First-principles data

When a Ga atom (with a share of the trapped electrons; neighbours O at 1.93, 2.02, 2.04 and 2.09 Å; nearest metal In at 2.76 Å; 3.01 Å from the defect) at interstitial H (charge -1; as a hydroxyl; nearest metals Zn at 2.3 Å, Zn at 2.5 Å, In at 2.6 Å, In at 2.6 Å and Ga at 3.0 Å) in amorphous InGaZnO4 (cooled at 3 K/ps) is calculated with r2SCAN (remark: not checked against measurements; a learned potential made the glass; it may ionize in a larger cell; metals trap two of the electrons, and in HSE06 such forms are almost never as stable as charge +1; without the cell's charged background, about 0.2 eV higher per unit of positive charge; with the core hole its sign may differ), the initial-state Ga 1s binding-energy shift (relative to its element's mean in the defect-free film) is 0.13 eV and the initial-state Ga 1s binding-energy shift (relative to the same atom without the defect) is -0.07 eV.
We ran r2SCAN on a Ga atom (bonded to 5 O; 3.72 Å from the defect) at interstitial H (charge -1; as H on metal; nearest metals Ga at 1.6 Å, Ga at 2.0 Å, Ga at 2.7 Å, Ga at 2.8 Å and Ga at 3.2 Å) in glassy Ga2O3 (remark: not checked against measurements; a learned potential made the glass; usually not the lowest form at this charge; without the cell's charged background, about 0.2 eV higher per unit of positive charge; with the core hole its sign may differ) and found that its initial-state Ga 1s binding-energy shift (relative to its element's mean in the defect-free film) is -0.40 eV and its initial-state Ga 1s binding-energy shift (relative to the same atom without the defect) is -0.25 eV.
When a Ga atom (bonded to 4 O; 3.09 Å from the defect) at an O vacancy (charge 0; the missing O was bonded to 1 Ga and 2 Zn; nearest metals Ga at 1.4 Å, Zn at 1.6 Å, Zn at 2.2 Å, Ga at 3.1 Å and Ga at 3.5 Å) in amorphous oxide of Ga and Zn in the atomic ratio 1:1 is calculated with r2SCAN (remark: not checked against measurements; a learned potential made the glass; with the core hole its sign may differ), the initial-state Ga 1s binding-energy shift (relative to its element's mean in the defect-free film) is 0.12 eV and the initial-state Ga 1s binding-energy shift (relative to the same atom without the defect) is -0.01 eV.
When a Ga atom (bonded to 4 O; 3.38 Å from the defect) at interstitial H (charge +1; as a hydroxyl; nearest metals Ga at 2.4 Å, Zn at 2.5 Å, Ga at 2.9 Å, In at 3.0 Å and In at 3.0 Å) in amorphous 1:3:2 indium-gallium-zinc oxide is calculated with r2SCAN (remark: not checked against measurements; a learned potential made the glass; without the cell's charged background, about 0.2 eV higher per unit of positive charge; with the core hole its sign may differ), the initial-state Ga 1s binding-energy shift (relative to its element's mean in the defect-free film) is 0.38 eV and the initial-state Ga 1s binding-energy shift (relative to the same atom without the defect) is 0.11 eV.
When a Ga atom (with a share of the trapped electrons; neighbours O at 1.87, 1.89 and 1.93 Å; nearest metal In at 2.69 Å; 4.56 Å from the defect) at interstitial H (charge -1; as a hydroxyl; nearest metals Ga at 2.5 Å, In at 2.6 Å, Ga at 2.6 Å, In at 2.8 Å and Ga at 2.9 Å) in amorphous oxide of In and Ga in the atomic ratio 1:2 is calculated with r2SCAN (remark: not checked against measurements; a learned potential made the glass; metals trap two of the electrons, and in HSE06 such forms are almost never as stable as charge +1; includes a lasting rearrangement of the glass; without the cell's charged background, about 0.2 eV higher per unit of positive charge; with the core hole its sign may differ), the initial-state Ga 1s binding-energy shift (relative to its element's mean in the defect-free film) is 0.22 eV and the initial-state Ga 1s binding-energy shift (relative to the same atom without the defect) is 0.38 eV.